We ran HISS on AlHf₄N₄ [I4/m] and found that its near-Fermi-level density of states (DOS, window half-width ≈ 0.2 eV) is 0.335 states/eV per atom. We ran DFT-r2SCAN on HfTiMnCo [P4mm] and found that its calculated density is 9.984 g cm⁻³, its avg. NN distance rNN is 2.609 angstrom, its lattice parameter along the a axis is 3.053 angstrom, its c lattice constant is 6.069 angstrom and its ⟨d⟩ from the Co site to its 14 NNs is 2.825 angstrom. We ran SevenNet-l3i5+D3(BJ) (machine-learned potential) on LiTeO₃F [C2/m] (remark: doubtful: it relaxed to a cell whose proportions differ from the given one's by over 8%) and found that its lowest optical-branch frequency at the BZ center (negative for an imaginary mode) is 54.44 cm-1. We ran SOGGA on Ti₃VCN [Imm2] and found that its theoretical Eg is 0.00 eV. When CdPb₂S₃ [Immm] (at the lattice parameters of MgPb₂S₃) is calculated with optPBE-vdW, the theoretical lowest direct bandgap is 1.222 eV. When NbNiSn [P6₃/mmc] is calculated with DFT (LDA) (remark: doubtful: it includes the strain energy of another functional's geometry), the formation enthalpy is -0.23 eV/atom. We ran WC on Pb₂CdSSe₂ [Imm2] (remark: doubtful: it includes the strain energy of another functional's geometry) and found that its formation enthalpy is -0.50 eV/atom. We ran PET-OMat-S (machine-learned potential) on rhombohedral Al4C3 [R-3m] (-0.5% uniaxial strain along [1-100]) and found that its mean phonon thermal conductivity κph at a temperature of 300 K is 22.41 W/(m·K), its lattice contribution to the thermal conductivity normal to the c axis at 300 K is 24.01 W/(m·K), its c-axis lattice thermal conductivity at 300 K is 19.22 W/(m·K) and its orientation-averaged phonon thermal conductivity at 300 K for isotopically pure material is 22.46 W/(m·K).